Computed values

Cu(111) on HfGeO4(001) (scheelite structure); r²SCAN+rVV10 with HSE06 band edges; electron barrier 1.66 eV